First-principles data

We ran r2SCAN+D3(BJ) on SiGe2P3 [P-1] and found that its average distance d_avg from Ge to the 4 nearest atoms is 2.355 angstrom.
When ordered MgSi0.25Ge0.75N2 [P1] is calculated with DFT (r2SCAN), the average distance d_avg from Ge to the 4 nearest atoms is 1.861 angstrom.
When SiGe [Iba2] is calculated with DFT (r2SCAN), the average distance d_avg from Ge to the 4 nearest atoms is 2.441 angstrom.
When In4PbGe3Te4 [Cm] is calculated with r2SCAN+rVV10, the average distance d_avg from Ge to the 4 nearest atoms is 2.594 angstrom and the average distance d_avg from Pb to the 4 nearest atoms is 2.744 angstrom.
When Sr2Ni2Ru2SiGe3 [C2] is calculated with DFT (r2SCAN), the average distance d_avg from Ge to the 4 nearest atoms is 2.406 angstrom and the average distance d_avg from Si to the 4 nearest atoms is 2.313 angstrom.
We ran DFT (r2SCAN) on ordered Ba0.5Sr0.5MgSi0.5Ge0.5 [Imm2] and found that its average distance d_avg from Ge to the 4 nearest atoms is 2.831 angstrom.
When SnGeSi8C2 [Cm] is calculated with DFT (r2SCAN), the average distance d_avg from Ge to the 4 nearest atoms is 2.336 angstrom and the average distance d_avg from Sn to the 4 nearest atoms is 2.471 angstrom.
We ran DFT (r2SCAN) on Sn2Si3Ge3 [Pm] and found that its average distance d_avg from Ge to the 4 nearest atoms is 2.489 angstrom and its average distance d_avg from Si to the 4 nearest atoms is 2.479 angstrom.
When K3GeSe3 [C2/m] is calculated with DFT (r2SCAN), the average distance d_avg from Ge to the 4 nearest atoms is 2.395 angstrom.
When yttrium pyrogermanate [P2_1/m] is calculated with DFT (r2SCAN), the average distance d_avg from Ge to the 4 nearest atoms is 1.752 angstrom.
When SnGe4 [C2/m] is calculated with DFT (r2SCAN), the average distance d_avg from Ge to the 4 nearest atoms is 2.517 angstrom.
We ran DFT (r2SCAN) on SnSi3GeO9 [C2] and found that its average distance d_avg from Ge to the 4 nearest atoms is 1.854 angstrom and its average distance d_avg from Si to the 4 nearest atoms is 1.631 angstrom.
We ran r2SCAN+D3(BJ) on SnGe2As3 [Cm] and found that its average distance d_avg from Ge to the 4 nearest atoms is 2.493 angstrom and its average distance d_avg from Sn to the 4 nearest atoms is 2.623 angstrom.
We ran DFT (r2SCAN) on ordered Ag2Si0.5Ge0.5S3 [Cm] and found that its average distance d_avg from Ge to the 4 nearest atoms is 2.272 angstrom and its average distance d_avg from Si to the 4 nearest atoms is 2.167 angstrom.
When Sc2SnGeO7 [Cm] is calculated with hybrid DFT (HSE06), the average distance d_avg from Ge to the 4 nearest atoms is 1.752 angstrom and the average distance d_avg from Sn to the 4 nearest atoms is 1.952 angstrom.
When CdAlGeN3 [P21] is calculated with hybrid DFT (HSE06), the average distance d_avg from Ge to the 4 nearest atoms is 1.861 angstrom.
We ran r2SCAN+D3(BJ) on ordered Si0.25Ge0.75S2 [P1] and found that its average distance d_avg from Ge to the 4 nearest atoms is 2.225 angstrom.
When ordered Sn0.75Ge0.25S2 [P1] is calculated with hybrid DFT (HSE06), the average distance d_avg from Ge to the 4 nearest atoms is 2.222 angstrom.
We ran DFT (r2SCAN) on ordered Sn0.25Si0.625Ge0.125 [Pm] and found that its average distance d_avg from Ge to the 4 nearest atoms is 2.473 angstrom and its average distance d_avg from Si to the 4 nearest atoms is 2.456 angstrom.
When In4Si3GeO14 [P1] is calculated with hybrid DFT (HSE06), the average distance d_avg from Ge to the 4 nearest atoms is 1.732 angstrom.
When ordered SnSi0.5Ge0.5Se3 [P2_1] is calculated with r2SCAN+rVV10, the average distance d_avg from Ge to the 4 nearest atoms is 2.373 angstrom and the average distance d_avg from Si to the 4 nearest atoms is 2.291 angstrom.